Simulation summary

KGeTe [Cmcm]; DFT-r2SCAN; lowest plasma energy Ep over electric-field directions 0.90 eV; solar absorptance of a flat surface 68 %; plasmonic FOM (−Re ε/Im ε) at 555 nm 0.00; power reflection coefficient at 555 nm 22 %; T_vis (daylight, 10 nm thick film) 73 %; reflectance difference between polarizations at 555 nm 23 points
Ti3As [Pm-3n], wavelength: 800, thickness: 10; DFT-PBEsol; lowest plasma energy Ep over electric-field directions 4.10 eV; width of the photon-energy range with indefinite permittivity 0.00 eV
Zn5Au4K3 [P-3m1], wavelength: 633, thickness: 10; r2SCAN+rVV10; lowest plasma energy Ep over electric-field directions 1.84 eV; median-to-maximum ratio of the plasma frequencies along the three principal axes 1; power reflection coefficient at 633 nm 64 %; plasmonic FOM (−Re ε/Im ε) at 633 nm 2.24; L* value 85; red–green coordinate a* -3
ZrHCl [R-3m]; r2SCAN+rVV10; lowest plasma energy Ep over electric-field directions 1.01 eV; solar absorptance of a flat surface 56 %; plasmonic FOM (−Re ε/Im ε) at 633 nm 0.00; power reflection coefficient at 633 nm 32 %
Sc2AlSi3 [Amm2], wavelength: 633, thickness: 10; DFT-PBEsol; lowest plasma energy Ep over electric-field directions 4.09 eV; power reflection coefficient at 633 nm 59 %; plasmonic FOM (−Re ε/Im ε) at 633 nm 0.07; L* value 80; red–green coordinate a* 1; b* (yellowness/blueness) 4
YCa2S3 [C2/m]; DFT-r2SCAN; lowest plasma energy Ep over electric-field directions 3.85 eV; solar absorptance of a flat surface 58 %; T_vis (daylight, 200 nm thick film) 37 %
AgOsO2Cl2 [Amm2]; DFT-r2SCAN; lowest plasma energy Ep over electric-field directions 0.28 eV; solar absorptance of a flat surface 46 %; T_vis (daylight, 20 nm thick film) 80 %
AgCsCl3 [I4/mmm]; r2SCAN+rVV10; lowest plasma energy Ep over electric-field directions 1.70 eV; solar absorptance of a flat surface 60 %; plasmonic FOM (−Re ε/Im ε) at 633 nm 0.44; power reflection coefficient at 633 nm 30 %; reflectance difference between polarizations at 633 nm 13 points
LuY2C6 [I4/mmm], wavelength: 633, thickness: 10; DFT-PBE; lowest plasma energy Ep over electric-field directions 6.39 eV; energy width ΔE of the transparent range above the lowest plasmon resonance 0.43 eV; power reflection coefficient at 633 nm 94 %; plasmonic FOM (−Re ε/Im ε) at 633 nm 10.56; L* value 96; red–green coordinate a* -11
Au2PtCs3 [P63/mmc]; r2SCAN+rVV10; lowest plasma energy Ep over electric-field directions 1.02 eV; solar absorptance of a flat surface 66 %; plasmonic FOM (−Re ε/Im ε) at 1064 nm 0.91; power reflection coefficient at 1064 nm 40 %; T_vis (daylight, 10 nm thick film) 72 %; reflectance difference between polarizations at 1064 nm 71 points
ZrSCl [Pmmn]; DFT-r2SCAN; lowest plasma energy Ep over electric-field directions 0.84 eV; solar absorptance of a flat surface 57 %; plasmonic FOM (−Re ε/Im ε) at 633 nm 0.00; power reflection coefficient at 633 nm 41 %; T_vis (daylight, 10 nm thick film) 87 %
Be7PtIr4 [P4/mmm], wavelength: 633, thickness: 10; r2SCAN+rVV10; lowest plasma energy Ep over electric-field directions 3.08 eV; power reflection coefficient at 633 nm 49 %; plasmonic FOM (−Re ε/Im ε) at 633 nm 0.08; L* value 72; red–green coordinate a* 6; b* (yellowness/blueness) 4
ZrAsS [P4/nmm], wavelength: 633, thickness: 10; DFT-PBE; lowest plasma energy Ep over electric-field directions 1.16 eV; power reflection coefficient at 633 nm 45 %; plasmonic FOM (−Re ε/Im ε) at 633 nm 0.00; L* value 72; red–green coordinate a* 1; b* (yellowness/blueness) 1
NiCaN [P4/mmm], wavelength: 633, thickness: 10; DFT-PBEsol; lowest plasma energy Ep over electric-field directions 1.74 eV; power reflection coefficient at 633 nm 50 %; plasmonic FOM (−Re ε/Im ε) at 633 nm 0.00; L* value 76; red–green coordinate a* -4; b* (yellowness/blueness) 6
Cu4Li3Se4 [C2/m]; r2SCAN+rVV10; lowest plasma energy Ep over electric-field directions 0.79 eV; solar absorptance of a flat surface 69 %; plasmonic FOM (−Re ε/Im ε) at 633 nm 0.00; power reflection coefficient at 633 nm 24 %
CaC2-type YC2; r2SCAN+rVV10; lowest plasma energy Ep over electric-field directions 6.46 eV; solar absorptance of a flat surface 12 %; plasmonic FOM (−Re ε/Im ε) at 633 nm 11.01; power reflection coefficient at 633 nm 94 %; T_vis (daylight, 10 nm thick film) 83 %; reflectance difference between polarizations at 633 nm 3 points
ZnCaI [P-3m1]; r2SCAN+rVV10; lowest plasma energy Ep over electric-field directions 0.26 eV; solar absorptance of a flat surface 53 %; plasmonic FOM (−Re ε/Im ε) at 633 nm 0.00; power reflection coefficient at 633 nm 49 %
Pb2Pd [Fm-3m], wavelength: 633, thickness: 10; DFT-PBEsol; lowest plasma energy Ep over electric-field directions 7.18 eV; median-to-maximum ratio of the plasma frequencies along the three principal axes 1; power reflection coefficient at 633 nm 86 %; plasmonic FOM (−Re ε/Im ε) at 633 nm 2.57; L* value 92; red–green coordinate a* -3
WI2F6 [Cmmm]; DFT-r2SCAN; lowest plasma energy Ep over electric-field directions 0.02 eV; solar absorptance of a flat surface 51 %; plasmonic FOM (−Re ε/Im ε) at 633 nm 3.25; power reflection coefficient at 633 nm 36 %; reflectance difference between polarizations at 633 nm 90 points
Al4Pt2Mg [R-3m]; DFT-r2SCAN; lowest plasma energy Ep over electric-field directions 6.81 eV; solar absorptance of a flat surface 35 %; plasmonic FOM (−Re ε/Im ε) at 633 nm 0.88; power reflection coefficient at 633 nm 46 %; T_vis (daylight, 10 nm thick film) 63 %
Al2AuMg [Cmcm], wavelength: 250, thickness: 10; DFT-PBEsol; lowest plasma energy Ep over electric-field directions 4.67 eV; median-to-maximum ratio of the plasma frequencies along the three principal axes 0.91; power reflection coefficient at 250 nm 71 %; plasmonic FOM (−Re ε/Im ε) at 250 nm 1.88; L* value 85; red–green coordinate a* 1
Pt2Mg2LiGe2 [P-4m2], wavelength: 633, thickness: 10; DFT-PBEsol; lowest plasma energy Ep over electric-field directions 6.12 eV; energy width ΔE of the transparent range above the lowest plasmon resonance 0.00 eV; power reflection coefficient at 633 nm 74 %; plasmonic FOM (−Re ε/Im ε) at 633 nm 1.95; L* value 72; red–green coordinate a* 32
Ba2PtCuP2 [Pmm2], wavelength: 633, thickness: 10; DFT-PBEsol; lowest plasma energy Ep over electric-field directions 0.66 eV; power reflection coefficient at 633 nm 53 %; plasmonic FOM (−Re ε/Im ε) at 633 nm 0.19; L* value 73; red–green coordinate a* -1; b* (yellowness/blueness) 27
K2Pd3IrTe4 [P-4m2], wavelength: 633, thickness: 10; DFT-r2SCAN; lowest plasma energy Ep over electric-field directions 2.66 eV; median-to-maximum ratio of the plasma frequencies along the three principal axes 1; energy width ΔE of the transparent range above the lowest plasmon resonance 0.00 eV; power reflection coefficient at 633 nm 21 %; plasmonic FOM (−Re ε/Im ε) at 633 nm 0.00; L* value 54